Calculated properties

Si(111), with one H on each top Si atom, then modified (added H: 6.9 per nm²), recoil ejection of SiH3 from the surface, kick along the outward normal to the group SiH3 as a whole, which has 1 Si-Si bond to the surface and whose Si lies 0.68 Å below the highest atom, 1.15 nm² cell at 0 K, one trajectory after a recoil of 3.853 eV | r2SCAN molecular dynamics | force pulling the SiH3 fragment back toward the surface at 12.41 fs 2.03 eV/Å | force pulling the SiH3 fragment back toward the surface at 24.79 fs 1.90 eV/Å | force pulling the SiH3 fragment back toward the surface at 40.15 fs 1.60 eV/Å | force pulling the SiH3 fragment back toward the surface at 59.95 fs 0.86 eV/Å | force pulling the SiH3 fragment back toward the surface at 88.55 fs 0.38 eV/Å